Computed values

r2SCAN+D4 gives SOCl3 (#1) a calculated band gap of 2.85 eV.

HSE06 hybrid DFT predicts that TlAlSiTe4 (#23) has a calculated band gap of 1.79 eV.